Simulation summary

amorphous InGaZnO4, Ga atom (with a share of the trapped electrons; neighbours O at 1.86, 1.89 and 1.91 Å; nearest metal Ga at 2.53 Å; 1.38 Å from the defect) at an O vacancy (charge 0; the missing O was bonded to 2 Ga and 1 Zn; nearest metals Ga at 1.4 Å, Ga at 1.5 Å, Zn at 2.8 Å, In at 2.9 Å and In at 3.4 Å) | LAK on r2SCAN geometries (remark: such values missed their lab check; a learned potential made the glass; includes a lasting rearrangement of the glass) | ⁷¹Ga quadrupolar coupling constant C_Q -17.8 MHz | asymmetry parameter of the nuclear quadrupole interaction 0.44
elementary step SiBr2I2* + * → SiBr2I* + I* on C54-TiSi2(111) with Si termination | rev-vdW-DF2 | breaking Si-I bond distance at the TS 2.66 Å | magnitude of the TS imaginary frequency with the slab atoms held fixed 19 cm⁻¹ | net Bader charge on the adsorbate in the activated complex -0.33 e | ZPVE correction to the forward barrier height -0.02 eV